hydroxylated α-cristobalite SiO2(101) with 4.9 single silanols per nm², etch step (*O)3Si(OH) + SF4(g) → (*O)3SiF + SF3(OH)(g) (SF4 replacing OH), 1.63 nm² cell | transition-state theory on ωB97M-V//r²SCAN+rVV10 with a CCSD(T) cluster correction (remark: r2SCAN+rVV10 missed its lab check on barriers) | log10 of the rate of crossing the barrier in s⁻¹ (from the gas at 1 Torr, per free site, 25 °C): -12.4 | log10 of the rate of crossing the barrier in s⁻¹ (from the gas at 1 Torr, per free site, 250 °C): -7.0 | log10 of the rate of crossing the barrier in s⁻¹ (from the gas at 1 Torr, per free site, 600 °C): -3.9 | log10 of the rate constant of crossing the barrier in s⁻¹ (from the adsorbed state, 25 °C): -8.3 | log10 of the rate constant of crossing the barrier in s⁻¹ (from the adsorbed state, 250 °C): -0.1 | log10 of the rate constant of crossing the barrier in s⁻¹ (from the adsorbed state, 600 °C): 4.2
Si(110) surface with its remaining dangling bonds terminated by H, reaction SiH2Cl2(g) → SiH2Cl* + Cl* (dissociative adsorption) at two top atoms that surface each other across a trough (bare Si and bare Si), 1.25 nm² cell | transition-state theory on rev-vdW-DF2//r²SCAN+rVV10 (remark: r2SCAN+rVV10 missed its lab check on barriers; a lower path may exist) | log10 of the rate of crossing the barrier in s⁻¹ (from the gas at 1 Torr, per free site, 400 °C): 2.0 | log10 of the rate of crossing the barrier in s⁻¹ (from the gas at 1 Torr, per free site, 600 °C): 2.0 | log10 of the rate of crossing the barrier in s⁻¹ (from the gas at 1 Torr, per free site, 800 °C): 2.0 | log10 of the rate of crossing the barrier in s⁻¹ (from the gas at 1 Torr, per free site, 1000 °C): 2.0 | log10 of the rate constant of crossing the barrier in s⁻¹ (from the adsorbed state, 400 °C): 10.5 | log10 of the rate constant of crossing the barrier in s⁻¹ (from the adsorbed state, 600 °C): 10.7